DFT results

B8 AlAs, +2.4% equibiaxial strain in (0001), other strain components zero by GFN1-xTB (tight binding) (remark: doubtful: it relaxed to a cell whose proportions differ from the given one's by over 8%) => elastic strain energy 10.53 meV/atom, average in-plane stress (tensile positive) 3.999 GPa
Pb3Sn2SeTe4 [R-3m, #166], (11-20) biaxial strain, ε = +0.8% by GGA-PBEsol => elastic strain energy 1.151 meV/atom, average in-plane stress (tensile positive) 0.724 GPa